formula	symmetry	system	theory	remark	computed lowest direct bandgap [eV]	experimental value
Sn<sub>3</sub>HfS<sub>7</sub>Se	P3m1, #156	at 4.5 GPa	DFT-LDA	-	0.883	-
Mg2Pb	Fm-3m	at 6 GPa	HSE06 hybrid DFT	-	1.368	-
ordered BaZr<sub>0.5</sub>Ti<sub>0.5</sub>O<sub>3</sub>	Pmm2, #25	-	GLLB-SC	-	4.785	-
ScMgS<sub>2</sub>I	I-4m2, #119	+1.5% biaxial strain parallel to (001), zero out-of-plane strain	BLYP	-	1.947	-
TiCaO<sub>2</sub>Te	P4/mmm, #123	-	GW (G0W0 from PBE)	-	1.607	-
SrH2	Fm-3m	-	HSE06@PBE	-	4.047	-
elpasolite Cs2LiLaBr6	Fm-3m	-	PBE0@PBE	-	6.354	-
BaSrHf2O6	P4/mmm	+1.6% uniaxial strain along [100]	HSE06@PBE	-	5.665	-
ordered Sc<sub>0.5</sub>Al<sub>0.5</sub>N	R3m, #160	-	GW (G0W0 from PBE)	-	4.341	-
ordered Hf<sub>0.25</sub>Zr<sub>0.75</sub>O<sub>2</sub>	C2/m, #12	-4.5% uniaxial deformation along [010]	DFT (PBE)	-	3.517	-
strontium titanium trioxide	P4mm, #99	at 15 GPa	GW (G0W0 from LDA)	-	3.901	SrTiO3 (cubic perovskite, Pm-3m) at ambient pressure: smallest direct gap 3.75 eV
ZnPb<sub>2</sub>O<sub>3</sub>	P4mm, #99	-	DFT-LDA	-	1.541	-
Ta<sub>2</sub>Pt<sub>3</sub>Se<sub>8</sub>	Pbam, #55	-1% (001) biaxial strain	DFT (PBE)	-	0.696	-
MgSn<sub>3</sub>O<sub>4</sub>	Amm2, #38	+1.6% biaxial strain parallel to (001), zero out-of-plane strain	LAK	-	2.463	-
NbK<sub>3</sub>O<sub>8</sub>	I-42m, #121	-	DFT-LDA	-	2.823	-
MgBaS<sub>2</sub>	R-3m, #166	fixed SrMgS<sub>2</sub> cell	r²SCAN+D3(BJ)	-	2.818	-
Al<sub>2</sub>GaP<sub>3</sub>	P3m1, #156	-1.6% (0001) biaxial strain	PBE0@PBE	-	3.990	-
YLuO<sub>3</sub>	P3m1, #156	-	DFT-LDA	-	4.283	-
ordered In<sub>0.6</sub>Ga<sub>0.4</sub>P<sub>0.4</sub>As<sub>0.6</sub>	R3m, #160	at 3 GPa	PBE0	-	1.508	-
LiNbF3	R-3	-	PBE+U	doubtful: the gap is so narrow that the bands may be crossed or inverted	0.122	-
ordered In<sub>0.5</sub>Al<sub>0.5</sub>P<sub>0.5</sub>As<sub>0.5</sub>	Pmm2, #25	-	DFT (PBEsol)	-	1.027	-
MgPbO3	R3c	at 5 GPa	PBEsol+SOC	-	1.163	-
Hg6SSe5	R3	-	PBE0	-	0.747	-
Ti<sub>2</sub>ZrBa<sub>3</sub>O<sub>9</sub>	P4mm, #99	-3.6% (001) biaxial strain	r²SCAN+rVV10	-	2.783	-